Simulation summary

Formula, Symmetry, Case, Theory, Magnetic-ion share of the DOS at whichever edge of that gap has the smaller share [%]
TiHCl₂, "C2/m, #12", "double counting: following, kelvin: 600", PBEsol+DMFT at 600 K, 0.0